crystal  space group  case  method  remark  result
C  Fd-3m  Hg on C's site, net spin 3 μB at charge +1 and 2 μB at charge 0  HISS  the spin is unsure; this method missed its lab check  (0/+1) CTL above the VBM 2.04 eV; donor ionization energy (0/+1) 3.98 eV
a shorted capacitor of tetragonal (P4mm) BaTiO3 (001) between Pt(001) electrodes  -  25 cation planes thick, ending in TiO2, fcc Pt strained to fit the film, abrupt single-domain model  PBEsol on r2SCAN+rVV10 geometries  not checked against measurements; carriers spilled into the film in r2SCAN+rVV10, so barriers and fields reflect a pinned band edge, not the interface  out-of-plane internal field E_int in the film (positive if parallel to the polarization) -1.0 MV/cm
PO(a) → O(a) + P(a) dissociation step on the Co/Si-terminated CoSi(100) facet  -  -  r2SCAN+rVV10//rev-vdW-DF2  the same calculation in rev-vdW-DF2 missed its lab check; the energy of spin polarization is rev-vdW-DF2's; the slab's lower magnetic state isn't used  activation barrier relative to the adsorbed reactant 0.29 eV
charge-compensated wurtzite GaN with 2.08% of the cation sites and 2.08% of the N sites vacant  -  Ga₄₇N₄₇ periodic cell, no epitaxial constraint, relaxed lattice  r2SCAN+rVV10  -  unit-cell dimension a 3.184 Å; c-axis lattice parameter 5.186 Å
unimolecular decomposition of the free CHI₂ cation to I + CHI⁺  -  -  ωB97M-V//ωB97X-D3(BJ)  not checked against measurements  0 K dissociation energy 3.22 eV
monoclinic ZrO2  P21/c  C on O's site next to N on O's site, charge +1, on the O site with 3 Zr at 2.05 to 2.16 Å, atom: N with 1 C at 1.28 Å and 3 Zr at 2.15 to 2.68 Å, part of the defect  PBEsol ΔSCF on r2SCAN geometries  such values missed their lab check  N 1s core-level shift with respect to N_O in the -1 charge state 2.35 eV
zb-Al₀.₆₇Sc₀.₃₃N:Gd with Gd on 8.33% of cation sites  -  fully relaxed, single Al₂₈Sc₁₆Gd₄N₄₈ SQS  r2SCAN+rVV10  -  cell volume per cation 24.44 Å³
amorphous HfO₂ with 6.7×10¹⁴ OH/cm²  -  butylphosphonic acid adsorbed, surface cell area 1.19 nm², p = 10 Pa  transition-state theory on rev-vdW-DF2//r2SCAN+rVV10  not checked against measurements; one patch of a glass that a learned potential made  log10(equilibrium coverage) of the molecularly adsorbed species at 250 °C, as a fraction of sites and with reactions neglected 0.0